[HSE06 ΔSCF on r²SCAN+rVV10 geometries] hydroxylated cubic bixbyite Y2O3(111) (3.1 bridging OH/nm²), C atom (in C2H6In; bonded to 3 H and In; C-In 2.17 Å) of the adsorbed product of the step O-H* + InMe3 → O-InMe2* + CH4, coverage 0.52 per nm² (remark: not checked against measurements; the product may have lower forms): core-level C 1s binding-energy shift (relative to C bonded to 3 H and In in gaseous InMe3) = -1.67 eV
[LAK on r²SCAN geometries] amorphous In-Ga-Zn oxide (In:Ga:Zn = 3:2:1), O atom (bonded to 2 In, 1 Ga and 1 Zn at 1.93 to 2.27 Å), defect-free, quenched sample 7 (remark: such values missed their lab check; a learned potential made the glass): quadrupole coupling C_Q of ¹⁷O = 2.99 MHz
[HSE06 hybrid DFT] V_In–3H complex near the interface of a-HfO2 on a-In2O3, 3.0 Å into the amorphous In2O3 from interface 1 (remark: one site in one model; this method missed its lab check): isotropic O-17 hyperfine coupling of the atom with the most spin (charge state +3) = -31.2 MHz
[DFT (PBEsol)] (101) surface of α-cristobalite SiO2 with 4.9 Q³ silanols/nm², band of the O-H stretch of hydrogen-bonded OH bonded to Hf (one mode per cell) at the reacting site before the step O-Hf(C5H5)(NMe2)(OH)* + H2O → O-Hf(C5H5)(OH)2* + HNMe2 (earlier: HfCp(NMe2)3 binds at O-H and loses NMe2 as HNMe2, then H2O replaces the grafted group's NMe2 with OH, releasing HNMe2), 1.6 nm² cell: mean length of the stretching bonds = 0.986 Å